DFT results

Formula  Symmetry  Method  Result
Sr3BiBO3  P63/mmc  GGA-PBE  density 5.00 g/cm3; energy relative to competing phases -40 meV atom⁻¹; cohesion energy 5.17 eV atom⁻¹
BeMnSiO4  I212121  r2SCAN+U  density 3.82 g/cm3